Computed values

RuAg3Cl6 [P-31c, No. 163] was studied in r2SCAN+rVV10, where its ρ_calc equals 4.85 g cm⁻³, its energy relative to the most stable decomposition products equals 11 meV per atom and its cohesive energy (E_coh) equals 3.13 eV/atom.

BeTaB [P-62m, No. 189] was studied in DFT (r2SCAN), where its ρ_calc equals 10.84 g cm⁻³, its cohesive energy (E_coh) equals 6.41 eV/atom and its total density of states (TDOS) at EF equals 0.188 per eV per atom.

W6Hf3Si10O35 [C2, No. 5] was studied in r2SCAN+U, where its ρ_calc equals 6.32 g cm⁻³ and its energy relative to the most stable decomposition products equals 133 meV per atom.

Within DFT (r2SCAN), Be3N2 [Cmc21] is found to have a ρ_calc of 1.75 g cm⁻³, an energy relative to the most stable decomposition products of 219 meV per atom and a cohesive energy (E_coh) of 5.19 eV/atom. In the lab, Be3N2 (α, cubic, Ia-3) shows a density of 2.71 g/cm³ (theoretical).

IrSr2O5 [Pna21, No. 33] was studied in DFT (r2SCAN), where its ρ_calc equals 6.82 g cm⁻³, its energy relative to the most stable decomposition products equals -3 meV per atom and its cohesive energy (E_coh) equals 5.19 eV/atom.

Within r2SCANh, Re2Ti2SrBa3O12 [Pn-3m, No. 224] is found to have a ρ_calc of 7.58 g cm⁻³ and an energy relative to the most stable decomposition products of 4 meV per atom.

Within r2SCAN+rVV10, germanium(IV) selenide [Pmc21, No. 26] is found to have a ρ_calc of 4.81 g cm⁻³ and a cohesive energy (E_coh) of 3.42 eV/atom. As measured, GeSe2 (orthorhombic) has a density of 4.345 g/cm³. As measured, GeSe2 (phase not stated) has a cohesive energy of 3.14 eV per atom (heats of formation).

Within r2SCAN+U, CrAlCoO4 [Imma, No. 74] is found to have a ρ_calc of 4.81 g cm⁻³ and an energy relative to the most stable decomposition products of 0 meV per atom.

Within DFT (r2SCAN), CsMn2TeF3 [I-4m2] is found to have a ρ_calc of 4.93 g cm⁻³, an energy relative to the most stable decomposition products of 123 meV per atom and a cohesive energy (E_coh) of 3.90 eV/atom.

CuAuCrO5 [P21/m] was studied in r2SCAN+U, where its ρ_calc equals 5.70 g cm⁻³ and its energy relative to the most stable decomposition products equals 46 meV per atom.

Within DFT (r2SCAN), RhMo4B4 [C2/m, No. 12] is found to have a ρ_calc of 9.10 g cm⁻³, an energy relative to the most stable decomposition products of 22 meV per atom, a cohesive energy (E_coh) of 6.33 eV/atom and a total density of states (TDOS) at EF of 0.47 per eV per atom.

Mo2BaO6 [P-1, No. 2] was studied in DFT (r2SCAN), where its ρ_calc equals 5.24 g cm⁻³, its energy relative to the most stable decomposition products equals 66 meV per atom, its cohesive energy (E_coh) equals 5.85 eV/atom and its total density of states (TDOS) at EF equals 0.06 per eV per atom.

CuGa2 [Fm-3m] was studied in DFT (r2SCAN), where its ρ_calc equals 7.09 g cm⁻³, its energy relative to the most stable decomposition products equals -22 meV per atom, its cohesive energy (E_coh) equals 3.29 eV/atom and its total density of states (TDOS) at EF equals 0.29 per eV per atom.

nickel(II) stannate [R3c, No. 161] was studied in r2SCAN+U, where its ρ_calc equals 6.79 g cm⁻³ and its energy relative to the most stable decomposition products equals 22 meV per atom.

Within DFT (r2SCAN), PdC [Fm-3m] is found to have a ρ_calc of 9.20 g cm⁻³, a cohesive energy (E_coh) of 4.40 eV/atom and a total density of states (TDOS) at EF of 0.51 per eV per atom.

silver aluminium oxide [P63/mmc, No. 194] was studied in DFT (r2SCAN), where its ρ_calc equals 6.29 g cm⁻³, its energy relative to the most stable decomposition products equals -59 meV per atom and its cohesive energy (E_coh) equals 5.22 eV/atom.

Within r2SCAN+rVV10, Al2CO5 [P2, No. 3] is found to have a ρ_calc of 2.92 g cm⁻³, an energy relative to the most stable decomposition products of 64 meV per atom and a cohesive energy (E_coh) of 6.24 eV/atom.

Lu6MgSnO12 [Pa-3] (no spin) was studied in hybrid DFT (HSE06), where its ρ_calc equals 8.50 g cm⁻³.

FeMnZr [Imma, No. 74] was studied in DFT (r2SCAN), where its ρ_calc equals 7.29 g cm⁻³, its energy relative to the most stable decomposition products equals 53 meV per atom, its cohesive energy (E_coh) equals 4.66 eV/atom and its total density of states (TDOS) at EF equals 0.76 per eV per atom.

Sn3InMgCs3 [P21/m, No. 11] (NM calculation) was studied in DFT (r2SCAN), where its ρ_calc equals 3.98 g cm⁻³ and its cohesive energy (E_coh) equals 2.31 eV/atom.

Within DFT (r2SCAN), Ga3Co2Fe3 [R3m, No. 160] is found to have a ρ_calc of 8.48 g cm⁻³, an energy relative to the most stable decomposition products of 120 meV per atom, a cohesive energy (E_coh) of 4.06 eV/atom and a total density of states (TDOS) at EF of 0.52 per eV per atom.

Within HSE06+D3, 1T-manganese ditelluride is found to have a ρ_calc of 6.99 g cm⁻³ and an energy relative to the most stable decomposition products of 135 meV per atom. Measurements on MnTe2 (Pa-3) find a density of 6.15 g/cm³ (from lattice constant).

PdNi2Fe2As4 [Pmn21, No. 31] was studied in r2SCAN+rVV10, where its ρ_calc equals 8.27 g cm⁻³, its energy relative to the most stable decomposition products equals 43 meV per atom, its cohesive energy (E_coh) equals 4.26 eV/atom and its total density of states (TDOS) at EF equals 0.41 per eV per atom.

RhSrAs [P213, No. 198] (NM calculation) was studied in r2SCAN+rVV10, where its ρ_calc equals 6.42 g cm⁻³, its cohesive energy (E_coh) equals 4.60 eV/atom and its total density of states (TDOS) at EF equals 0.225 per eV per atom.

AlMoO7P [P21/c, No. 14] was studied in r2SCAN+rVV10, where its ρ_calc equals 3.25 g cm⁻³ and its cohesive energy (E_coh) equals 5.84 eV/atom.

BaLaAgFeO5 [P4/nmm] was studied in r2SCAN+U, where its ρ_calc equals 6.64 g cm⁻³, its energy relative to the most stable decomposition products equals 35 meV per atom and its total density of states (TDOS) at EF equals 0.05 per eV per atom.

Within DFT (r2SCAN), W2Mo2Mn [Cmme] is found to have a ρ_calc of 13.14 g cm⁻³, an energy relative to the most stable decomposition products of 34 meV per atom, a cohesive energy (E_coh) of 6.06 eV/atom and a total density of states (TDOS) at EF of 0.55 per eV per atom.

Within DFT (r2SCAN), AgRuCoScSr [I4/mmm, No. 139] is found to have a ρ_calc of 5.74 g cm⁻³, an energy relative to the most stable decomposition products of 304 meV per atom, a cohesive energy (E_coh) of 3.98 eV/atom and a total density of states (TDOS) at EF of 0.75 per eV per atom.

Within r2SCAN+rVV10, Ti4CN2 [R-3m] (no spin) is found to have a ρ_calc of 5.08 g cm⁻³, a cohesive energy (E_coh) of 6.82 eV/atom and a total density of states (TDOS) at EF of 0.364 per eV per atom.

Within DFT (r2SCAN), ScGa3O6 [R-3m] is found to have a ρ_calc of 5.47 g cm⁻³, an energy relative to the most stable decomposition products of 82 meV per atom and a cohesive energy (E_coh) of 5.41 eV/atom.

Within r2SCAN+rVV10, ScSb3S6 [Pbam] is found to have a ρ_calc of 4.26 g cm⁻³, an energy relative to the most stable decomposition products of 16 meV per atom and a cohesive energy (E_coh) of 3.88 eV/atom.

Sc2AlN3 [Pnma] was studied in DFT (r2SCAN), where its ρ_calc equals 3.29 g cm⁻³, its energy relative to the most stable decomposition products equals 398 meV per atom and its cohesive energy (E_coh) equals 5.93 eV/atom.